Computed values

r2SCAN predicts that O16P4PbSn3 (P21, monoclinic) has an electron self-trapping energy of 1.31 eV, an energy of the self-trapped electron level below the conduction band edge of 3.19 eV and a depth of the self-trapped electron level on Sn of 3.19 eV.

r2SCAN predicts that zircon-type scandium orthovanadate (I41/amd, tetragonal) has an electron self-trapping energy of 0.16 eV and an energy of the self-trapped electron level below the conduction band edge of 1.06 eV.

r2SCAN gives Li2WO4 (I-42d) an electron self-trapping energy of 1.17 eV, an energy of the self-trapped electron level below the conduction band edge of 2.60 eV and a depth of the self-trapped electron level on W of 2.60 eV.

r2SCAN+rVV10 predicts that ilmenite O3SnTi has an electron self-trapping energy of 0.38 eV and an energy of the self-trapped electron level below the conduction band edge of 1.06 eV.